DFT results

Compound & Symmetry & Case & Method & Remark & Result \\
\hline
a 2-atom Ag cluster on Ru(0001), with a quarter layer of O in hcp hollows (2×2) & - & lowest form found, unreacted with the surface & r2SCAN+rVV10 & this method missed its lab check; the slab's magnetism may be an artefact & energy per atom to break the cluster up completely into isolated adatoms on the surface 0.09 eV; energy required to detach a single atom from the cluster onto the bare surface as an isolated adatom 0.18 eV; E/atom above the bulk metal 0.50 eV; binding energy per atom relative to free atoms (positive = bound) 2.67 eV \\
bare tungsten(110) & - & full inhibitor layer of (3-aminopropyl)triethoxysilane (bound by APTES → SiC7H18NO2* + C2H5O*), 1.48 nm² surface unit cell, packing density 1.3 molecules/nm² & r2SCAN+rVV10 & - & mean interatomic distance of the N-W bonds to the surface 2.30 Å; mean interatomic distance of the Si-W bonds to the surface 2.60 Å; mean interatomic distance of the O-W bonds to the surface 2.32 Å; mean interatomic distance of the C-W bonds to the surface 2.62 Å; average Bader partial charge of the largest surface-bound fragment of a molecule -0.60 e; change in surface dipole moment per simulation cell from the uninhibited surface (positive when its positive end faces outward) 2.06 e Å \\
bilayer of α-In2Se3 (fourfold side down) on α-In2Se3 (fourfold side up) midway between AcBbA BcCaB and AcBbA CaAbC stacking & - & biaxial strain ε = -2%, site order: bottom to top, uppercase = anion & r2SCAN+rVV10 & not checked against measurements; a layer's own planes slip at some shifts, so it may keep its form only by symmetry & energy referenced to the AcBbA BcCaB stacking sequence 17.34 meV per unit cell; vertical separation between the closest atomic planes of neighboring layers 3.297 Å \\
a-InGaZnO (In:Ga:Zn = 1:1:4) & - & Zn atom (bonded to 4 O; 3.68 Å from the defect) at an O vacancy holding one H (charge +1; as H on metal; the missing O was bonded to 1 In and 2 Zn; nearest metals Zn at 1.8 Å, In at 2.0 Å, Zn at 3.0 Å, Zn at 3.1 Å and Ga at 3.1 Å) & LAK on r2SCAN geometries & such values missed their lab check; a learned potential made the glass & electric quadrupole interaction constant C_Q(⁶⁷Zn) 25.9 MHz \\
gaseous Co(NO)⁻ & - & doublet, anion of: nitrosylcobalt & ωB97X-D3(BJ) & - & zero-point energy 0.136 eV \\
t-phase ZrO2 (P42/nmc) with 6.25% La (cation-site basis) and 1.56% compensating O vacancies (O-site basis) & - & epitaxial constraint: polar phase (111), biaxial strain -3%, orientation of lowest energy for this phase, 1 SQS, Zr30La2O63 & DFT (LDA) & not checked against measurements & calculated bandgap (counting any defect levels) 3.89 eV \\
surface reaction cyclo[C(CH2CH3)(SiCl)CHCHCHCH](ads) → EtCp(ads) + SiCl(ads) on CoSi2(111) with Si termination & - & - & optB88-vdW//rev-vdW-DF2 & the same calculation in rev-vdW-DF2 missed its lab check & barrier height from the adsorbed reactant to the transition state 0.87 eV \\
diamond cubic Si & - & pair made of boron at a substitutional site and platinum at a substitutional site, charge -1, Cs symmetry, local vibrational mode: the 2nd highest of 3 & DFT-r2SCAN & less sure, as it changed much in a smaller cell & fraction of the mode's kinetic energy localized on the defect's B atom 0.65; fraction of the mode's kinetic energy on a Si atom 2.09 Å from the defect's B atom 0.13; fraction of the mode's kinetic energy on a Si atom 2.10 Å from the defect's B atom 0.07; tilt of the defect B atom's oscillation direction away from ⟨111⟩ 17 degrees \\
a-SiO2 with 4.1 OH/nm² & - & reaction O-H* + (O)2Al(OiPr)* → (O)3Al* + iPrOH (later ligand exchange; following O-H* + AlMe2(OiPr) → O-AlMe(OiPr)* + CH4 and then O-H* + O-AlMe(OiPr)* → (O)2Al(OiPr)* + CH4; the grafted Al is bonded to two O, one OH and one Si of the surface), cell cross-section 1.45 nm² parallel to the surface & ωB97M-V//r2SCAN+rVV10 & r2SCAN+rVV10 missed its lab check on barriers; one patch of a glass that a learned potential made & activation energy Ea 0.60 eV; energy barrier of the reverse surface reaction, from adsorbed products 0.42 eV; maximum uphill energy along the full pathway through desorption, from any state to any later one 2.44 eV \\
the aqueous cleavage of the Si-N bond of Si(NH2)(OH)2-NH2 (a cluster model of silicon nitride) by HF with H3O⁺ & - & 3 further explicit waters, etchant at 1 mol/L, its parts already together, associative path & ωB97M-V/SMD//B3LYP-D4 & this method missed its lab check & reactant-complex free energy at 25 °C, referenced to the free reactants -20.7 kJ/mol; relative Gibbs energy of TS1 (Si-O formation, 25 °C, separated reactants taken as zero) -11.3 kJ/mol; ΔG(INT1, adduct) at 25 °C relative to separated reactants -37.4 kJ/mol; Gibbs energy ΔG at 25 °C of transition state 2 (2 hydrogen transfers) referenced to infinitely separated reactants -26.9 kJ/mol; free energy of intermediate 2 (an adduct) with respect to the isolated reactants at 25 °C -89.2 kJ/mol; ΔG of TS3 vs. separated reactants (Si-F bond forming, 3 H transfers, 25 °C) -47.0 kJ/mol \\
MoSi2 & I4/mmm & gold diffusing by the vacancy mechanism, occupying the Si lattice site, associated with a missing Si atom & DFT-r2SCAN & not checked against measurements; activation energies built on it missed their lab check & in-plane migration barrier, (001) plane 0.81 eV; Em (3D), upper bound 1.83 eV; highest saddle-point energy for solute jumps, relative to the most stable solute–vacancy pair 0.18 eV \\
Pmn21-HfO2 (polar orthorhombic) as a freestanding (011) slab 5 cation layers thick & - & indexed on a 3.4 × 5.1 × 3.8 Å cell, with 2 H2O taken up on each face per 43 Å² cell, faces named by its polarization as cut & one-shot HSE06 on r2SCAN+rVV10 orbitals and geometries & not checked against measurements; the film left that phase as it relaxed, and what it became depends on the search & slab energy in excess of the bulk crystal and free H2O at 0 K, divided by the total area of both surfaces -0.177 J/m²; formation energy relative to monoclinic P21/c bulk and gas-phase H2O at 0 K 88.2 meV per cation \\
interstitial F in amorphous In-Ga oxide (In:Ga = 1:1) & - & charge -1, as a fluoride ion, with F bonded to Ga at 1.94 Å, Ga at 1.97 Å & DFT-r2SCAN & a learned potential made the glass & highest harmonic vibrational frequency of the defect atoms (host fixed) 426 cm⁻¹; Bader partial charge on that fluorine -0.79 e \\
monoclinic ZrO2 & P21/c & potassium interstitial & r2SCAN with HSE06 band edges + a polaron self-interaction correction & a lower state may be missing & ZPL energy for hole capture by the 0 charge state 4.50 eV; reorganisation energy λ for hole capture by a centre of charge 0 0.58 eV; mean energy of the phonons coupled to hole capture by a centre of charge 0 71 meV; lower-bound estimate of the Huang–Rhys parameter S for hole trapping in charge state 0 8.2; classical energy barrier for hole capture by multiphonon emission at charge 0 6.61 eV; PL band width W(300 K) for hole capture by the 0 state 0.51 eV \\
HfN & Fm-3m & mode I cleavage on (100), cleavage across an interplanar gap of 2.26 Å, exposing Hf and N atoms on each side & DFT-r2SCAN & - & rigid decohesion energy at an opening of 0.15 Å 0.191 J/m²; rigid decohesion energy at an opening of 0.3 Å 0.613 J/m²; rigid decohesion energy at an opening of 0.45 Å 1.106 J/m²; rigid decohesion energy at an opening of 0.6 Å 1.585 J/m²; rigid decohesion energy at an opening of 0.8 Å 2.140 J/m²; rigid decohesion energy at an opening of 1.05 Å 2.654 J/m² \\
vapor-phase conversion of Rh(CH2CHCH2)(CO)2 into Rh(CH2CHCH2)(C2H5)I(CO)2 via CH3CH2I oxidative addition & - & - & transition-state theory with Eckart tunneling on PW6B95-D3(BJ)//ωB97X-D3(BJ) & the same calculation in ωB97M-V missed its lab check on rates; may be far slower at low pressure; backside and radical paths weren't searched & log₁₀ of the second-order rate constant (cm³ molecule⁻¹ s⁻¹) in the infinite-pressure limit at 100 °C -34.6; log₁₀ of the second-order rate constant (cm³ molecule⁻¹ s⁻¹) in the infinite-pressure limit at 200 °C -30.5; log₁₀ of the second-order rate constant (cm³ molecule⁻¹ s⁻¹) in the infinite-pressure limit at 300 °C -27.8; log₁₀ of the second-order rate constant (cm³ molecule⁻¹ s⁻¹) in the infinite-pressure limit at 400 °C -25.9 \\
wurtzite AlN & P63mc & O on N's site, charge +1, no free-carrier scattering, 1e20 defects/cm³, averaged over directions & PBEsol (partly with r2SCAN force constants) + T-matrix and Boltzmann transport & the same calculation in r2SCAN missed its lab check on dopants that give free carriers & κL (300 K, defect mass perturbation only) 312 W/mK \\
β-Si3N4(0001) with 6.0 NH2 and 6.0 NH per nm² & - & band of the bend of NH bonded to two Si (mixed with the Si-N stretch of NH2 bonded to Si; the 3rd highest in wavenumber of 3 such; one mode per cell) at the reacting site after the step N-H* + SiMe2(NMe2)2 → N-SiMe2(NMe2)* + HNMe2, 1.5 nm² cell & rev-vdW-DF2 & not checked against measurements; the product may have lower forms & integrated IR absorption intensity per cell, polarised along the surface normal 1.5 km/mol \\
dissociation of Cl from adsorbed SiClOC(CH3)(CHC(CH3)(O)), leaving SiOC(CH3)(CHC(CH3)(O))* with Cl* also adsorbed, on the Co/Si-terminated (100) facet of CoSi & - & - & optB88-vdW//rev-vdW-DF2 & the same calculation in rev-vdW-DF2 missed its lab check; a lower path, on which other bonds change too, may exist & barrier height from the adsorbed reactant to the transition state 0.61 eV \\
polar o-ZrO2 with 12.5% of the cations replaced by Yb and 3.12% of the O sites left vacant as compensation & - & stress-free, one Zr28Yb4O62 SQS, homogeneous ferroelectric reversal along the tetragonal-mediated path & r2SCAN+rVV10 & this method missed its lab check; the path passes a structure below both polar states; real films switch at far lower fields & Ec (intrinsic, max. path slope, forward) 7.6 MV/cm; intrinsic Ec from the steepest slope of the path (backward) 8.4 MV/cm \\
reactant complex (RC) for the abstraction AlCl3(g) + SiH3(g) → AlCl2(g) + SiH3Cl(g) & - & spin-1/2 state & ωB97M-V//ωB97X-D3(BJ) & not checked against measurements & relative enthalpy at 298 K (vs. separated reactants) -34.7 kJ/mol \\
nonpolar o-phase (Pbcn) Hf0.5Zr0.5O2 (101) film with 8 layers of metal ions and vacuum on both sides & - & clean slab, Hf and Zr on alternating planes, indexed to a 4.9 × 5.7 × 5.2 Å bulk cell & r2SCAN on r2SCAN+rVV10 geometries & not checked against measurements & E(parent bulk) − E(monoclinic P21/c bulk) 107.4 meV per cation \\
the reaction Ir(cod)Cp(g) + 13 NH3(g) → Ir(s) + 13 HCN(g) + 43/2 H2(g) & - & cod: 1,5-cyclooctadiene & optB88-vdW//rev-vdW-DF2 & this method missed its lab check, putting depositions too far uphill & ZPE-uncorrected reaction energy (electronic energies only) 25.93 eV; Gibbs free energy change at 200 °C for gaseous reactants and products each at 1 bar 7.56 eV; Gibbs free energy change at 300 °C for gaseous reactants and products each at 1 bar 4.77 eV; Gibbs free energy change at 400 °C for gaseous reactants and products each at 1 bar 1.93 eV \\
Sn–O bond-breaking reaction with two HF in aqueous etching of SnO2, modeled by the Sn(OH)3-OSn(OH)3 cluster & - & with 3 extra waters treated explicitly, 1 mol L⁻¹ preassembled etchant, metal first coordinates the incoming group & r2SCAN-D4/SMD//B3LYP-D4 & this method missed its lab check; the metal has fewer neighbors than in many solids, so may react far more easily than its film; the metal may hold too few waters; ωB97M-V's barriers on metals are below measured ones; forms with a further bridge, which can be much lower, were left out & ΔG‡ at 25 °C (maximum rise in G from the reactants or any prior minimum) 67.0 kJ/mol; common logarithm of the transition-state theory (TST) rate per bond per second with 1 molar pre-associated etchant at 25 °C 1.1 \\
Mo(110) with a terrace Cl coverage of 5.4 nm⁻² & - & etch step *MoOCl3 + *Cl → MoOCl4(g) (the Mo is an adatom, and takes Cl from the terrace), simulation cell with a 1.12 nm² cross-section parallel to the surface & rev-vdW-DF2//r2SCAN+rVV10 & not checked against measurements; its electronic state is in doubt & energy of reaction to the adsorbed products, desorption energy not included 0.83 eV; product desorption energy 4.79 eV \\
elementary step *Cp → *cyclo[CCHCHCHCH] + *H on the Al/Ir termination of IrAl(110) & - & - & RPBE//rev-vdW-DF2 & not checked against measurements & energy change of the surface reaction, each species adsorbed on its own 0.34 eV \\
reduced-density amorphous InGaZnO4 (ρ = 5.53 g cm⁻³) & - & Zn atom (bonded to 4 O; 3.06 Å from the defect) at an O vacancy holding one H (charge +1; as H on metal; the missing O was bonded to 1 Ga and 2 Zn; nearest metals Ga at 1.7 Å, Zn at 1.8 Å, Zn at 2.4 Å, Zn at 3.3 Å and Zn at 3.4 Å) & DFT-r2SCAN & such values missed their lab check; a learned potential made the glass & electric quadrupole interaction constant C_Q(⁶⁷Zn) 18.0 MHz; EFG tensor asymmetry 0.68 \\
Bi on Ta's site in amorphous Ta36Si14N50 & - & mean over sites & RPBE on r2SCAN geometries & not checked against measurements; a learned potential made the glass; the glass settled further at some sites; only 1 site gave a value & substitution energy with bulk Bi and bulk Ta as reference states 4.28 eV \\
Pt2Si & I4/mmm & Pt-Si divacancy & DFT-PBEsol & the same calculation in r2SCAN missed its lab check on diffusion in compounds & defect formation energy (effective), E_f^eff, for the on-stoichiometry crystal at 300 °C 2.60 eV \\
Be-doped wurtzite Zn0.67Mg0.33O with Be on 16.7% of cation sites & - & σ = 0, monodomain, single SQS configuration, Zn24Mg16Be8O48 & DFT-r2SCAN & not checked against measurements & C11 223 GPa; C12 119 GPa; C13 108 GPa; C33 210 GPa; C44 53 GPa \\
BiPd3 & Pmma & r2SCAN-optimized geometry, lattice parameters a > b > c & LAK + Boltzmann transport with a constant relaxation time & the same calculation in r2SCAN missed its lab check on Hall coefficients for a constant mean free path; a component's sign depends on the scattering that is assumed & ordinary RH (B ∥ a, B → 0, 295 K) 0.807 ×10⁻¹⁰ m³/C; normal Hall coefficient at 295 K (low field along b, negative for n-type conduction) -7.17 ×10⁻¹⁰ m³/C; initial slope dρ_H/dB of the ordinary Hall resistivity at 295 K for B ∥ c (negative if electron-like) -0.162 ×10⁻¹⁰ m³/C; low-field ordinary Hall constant at 295 K, averaged over field directions (positive if hole-like) -2.17 ×10⁻¹⁰ m³/C \\
Cl-modified Cu(100) (3.9 Cl nm⁻² added to the bare surface) & - & recoil ejection of Cl from the surface, single trajectory, topmost Cl bonded to 4 Cu atoms of the slab and given 3.758 eV of kinetic energy along the outward normal, 1.01 nm² supercell, T = 0 K & r2SCAN molecular dynamics & the fragment may still share charge with the slab where its flight was stopped & E⊥(Cl) at t = 13.26 fs 3.18 eV; E⊥(Cl) at t = 24.61 fs 2.46 eV; E⊥(Cl) at t = 40.57 fs 1.68 eV; E⊥(Cl) at t = 60.02 fs 1.12 eV; E⊥(Cl) at t = 79.22 fs 0.88 eV \\